Computed values

According to AM05, Zr4HfWN6 (space group C2/m) has a calculated energy band gap of 0.00 eV.